one Ne atom on free-standing monolayer 1H-WSe2 with one Se vacancy in the upper face, in its physisorption well on the upper side | HSE06-D3(BJ) on r2SCAN+rVV10 geometries | computed gap between the filled and empty levels at Γ (in a periodic sheet of 80 atoms) 1.74 eV
clean m-WO3(001) surface with an adsorbed Mo_2 cluster, unreacted with the surface | r2SCAN+rVV10 (remark: this method missed its lab check; may include a change of the surface itself; an atom lies within the surface) | energy of the heaped or upright form less the flat-lying form 0.50 eV